[LDA] Nb2Ru [#139] (remark: without LO-TO splitting): top zone-centre optical mode = 254 cm⁻¹